DFT results

At the optB88-vdW//rev-vdW-DF2 level, Hacac on Ir(211) (Hacac: acetylacetone (enol)) (remark: the same calculation in rev-vdW-DF2 missed its lab check on binding energies) shows a harmonic free energy of adsorption at 10 Pa (200 °C) of -0.79 eV, a harmonic free energy of adsorption at 10 Pa (300 °C) of -0.49 eV and a harmonic free energy of adsorption at 10 Pa (400 °C) of -0.20 eV.

According to rev-vdW-DF2, CH2CCH2 on the (321) surface of molybdenum (remark: this method missed its lab check on binding energies) has a harmonic free energy of adsorption at 10 Pa (200 °C) of -1.79 eV, a harmonic free energy of adsorption at 10 Pa (300 °C) of -1.52 eV and a harmonic free energy of adsorption at 10 Pa (400 °C) of -1.24 eV.

According to rev-vdW-DF2, SiH2F2 adsorbed on Mo/Si-terminated tetragonal MoSi2(110) (remark: this method missed its lab check on binding energies) has a harmonic free energy of adsorption at 10 Pa (200 °C) of -0.08 eV, a harmonic free energy of adsorption at 10 Pa (300 °C) of 0.17 eV and a harmonic free energy of adsorption at 10 Pa (400 °C) of 0.42 eV.